Task: estimate the DD-r2SCANH result for Pb2HgO2Cl2 (C2/m).
Answer: calculated E<sub>g</sub> 4.1 eV

Task: estimate the DFT-HSE06 result for Zr4PdAu (P4/mmm).
Answer: calculated E<sub>g</sub> 0.0 eV

Q: What does DFT-PBEsol give for Sb<sub>3</sub>GaPAs<sub>3</sub> (R3m)?
A: The calculated E<sub>g</sub> is 0.0 eV.

Task: estimate the DFT-PBEsol result for SrV<sub>2</sub>O<sub>6</sub> (C2/m) (biaxially strained by +0.8% in the (010) plane).
Answer: calculated E<sub>g</sub> 2.5 eV

Task: estimate the AM05 result for PtNi<sub>7</sub> (Fm-3m).
Answer: calculated E<sub>g</sub> 0.0 eV

Q: What does DFT-r2SCAN give for YCo<sub>2</sub>GeAs (Fmm2)?
A: The calculated E<sub>g</sub> is 0.0 eV.

Task: estimate the DFT-HSE06 result for BaMg<sub>3</sub>C<sub>4</sub>N<sub>8</sub> (R-3m).
Answer: calculated E<sub>g</sub> 4.3 eV

Q: What does DFT (LDA) give for CaZrO<sub>3</sub> (R-3c) (constrained to the SrZrO<sub>3</sub> lattice)?
A: The calculated E<sub>g</sub> is 3.5 eV.